According to r2SCAN+rVV10, a substitutional bismuth impurity at the germanium site in cristobalite-like GeSe2 in I-42d has a distance between Bi and its nearest neighbor Se in the +1 charge state of 2.67 angstrom, a Bi displacement from the ideal lattice site, charge state +1 of 0.47 angstrom, a distance between Bi and its nearest neighbor Se in the -1 charge state of 2.74 angstrom and a Bi displacement from the ideal lattice site, charge state -1 of 0.55 angstrom.